compound; case; functional; remark; energy asymmetry between the polar states, E(Pup) − E(P_down) [J m-2]
polar Pca2_1 Hf₀.₅Zr₀.₅O₂(001) slab between the Ta faces of two TaN(111) electrodes shorted together; 8 cation planes thick, ordered alloy, rock-salt TaN strained to fit the film, abrupt single-domain model, polarization counted from cubic fluorite, with 1/2 O added and 1/2 H added for each outermost cation at its top interface; PBEsol on r2SCAN+rVV10 geometries; "not checked against measurements; an electrode reconstructed"; 0.12
short-circuited Ir(001)/PbZr₀.₅Ti₀.₅O₃(001)/Ir(001) capacitor with a tetragonal P4mm film; 16 cation planes thick, ending in (Zr,Ti)O2 below and PbO above, ordered alloy, fcc Ir strained to fit the film, abrupt single-domain model; RPBE on r2SCAN+rVV10 geometries; not checked against measurements; -1.56
hexagonal wurtzite AlN(0001) slab between the Ti-terminated (111) surfaces of two TiN electrodes shorted together; 8 cation planes thick, rock-salt TiN strained to fit the film, abrupt single-domain model, with 1/3 N removed for each outermost cation at its top interface; PBEsol on r2SCAN+rVV10 geometries; not checked against measurements; 0.14
wurtzite-phase Al₀.₆₇Sc₀.₃₃N(0001) layer between two platinum (111) contacts held at the same potential; 8 cation planes thick, ordered alloy with zigzag chains of the rarer cation, fcc Pt strained to fit the film, abrupt single-domain model, with W in place of the metal of the electrode's first plane at its top interface; PBEsol with a finer k-mesh on r2SCAN+rVV10 geometries; "not checked against measurements; an electrode reconstructed"; 2.22
a shorted capacitor of wurtzite Al0.67Sc0.33N (0001) between Ti-ended TiN(111) electrodes; 8 cation planes thick, ordered alloy with zigzag chains of the rarer cation, rock-salt TiN strained to fit the film, abrupt single-domain model, with 1/3 N removed and 1/3 O added for each outermost cation at its top interface; PBEsol with a finer k-mesh on r2SCAN+rVV10 geometries; "not checked against measurements; the electrode is strained by up to 5.6%"; -0.65
short-circuited Al(001)/PbTiO₃(001)/Al(001) capacitor with a tetragonal P4mm film; TiO₂-terminated bottom, PbO-terminated top, 16 cation monolayers, fcc Al electrodes strained to match the film, abrupt single-domain supercell; RPBE on r2SCAN+rVV10 geometries; "not checked against measurements; an electrode reconstructed"; -1.77